Ge5S3Se2 [C2/m] by HSE06 => calculated smallest direct gap 0.165 eV
GeSi4 [I-4m2], at 1.5 GPa by GW (G0W0@r²SCAN) => calculated smallest direct gap 1.122 eV